Simulation summary

aminated m-HfO$_{2}$(001) surface with bridging NH$_{2}$ and bridging OH coverages of 3.8 and 3.8 nm⁻², respectively, Cl atom (in ClMoO2; bonded to Mo) of the adsorbed product of the step N-H* + MoO2Cl2 → N-MoO2Cl* + HCl, adsorption density 0.95 nm⁻² by r2SCAN ΔSCF on r2SCAN+rVV10 geometries (remark: not checked against measurements; the surface is metastable, as it has a lower form; the product may have lower forms) -> Cl 2p3/2 binding energy minus that of Cl bonded to Mo in gaseous MoO$_{2}$Cl$_{2}$ -3.37 eV, Cl 2p3/2 CLS in the initial-state approximation, relative to Cl bonded to Mo in isolated MoO$_{2}$Cl$_{2}$ molecules -2.08 eV, final-state contribution to the Cl 2p3/2 core-level shift relative to Cl bonded to Mo in gas-phase MoO$_{2}$Cl$_{2}$ -1.29 eV
layered hexagonal (held flat) Al0.75Sc0.25N with Mg on 8.33% of the cation sites and Zr on 8.33% of the cation sites, stress-free, one quasi-random Al28Sc12Zr4Mg4N48 cell by HSE06 on r2SCAN+rVV10 geometries (remark: this method missed its lab check) -> theoretical bandgap (counting any defect levels) 2.45 eV
gallium zinc oxide (amorphous, 2 Ga per 1 Zn), O atom (bonded to 2 Ga and 1 Zn; 3.08 Å from the defect) at an O vacancy holding one H (charge +1; as H on metal; the missing O was bonded to 2 Ga and 1 Zn; nearest metals Ga at 1.9 Å, Zn at 2.0 Å, Ga at 2.5 Å, Ga at 2.5 Å and Zn at 3.5 Å) by r2SCAN meta-GGA (remark: not checked against measurements; a learned potential made the glass; includes a lasting rearrangement of the glass; without the cell's charged background, about 0.2 eV higher per unit of positive charge; with the core hole its sign may differ) -> O 1s binding energy shift without final-state effects, relative to the O average in the defect-free film 0.44 eV, O 1s BE shift (initial state only, same atom, defective minus pristine) 0.18 eV
ruthenium(0001) carrying a quarter monolayer of oxygen in hcp hollows, (2×2), band of the skeletal bend at N bonded to two C and two Ru (the higher in wavenumber of 2 such; one mode per cell) at the reacting site after the step SiMe3(NMe2) → SiMe3* + NMe2*, in-plane cell area of 1.0 nm² by r2SCAN+rVV10 (remark: such values missed their lab check in r2SCAN+rVV10; the product may have lower forms) -> ω$_{harm}$ 543 1/cm, harmonic frequency with H replaced by D 459 1/cm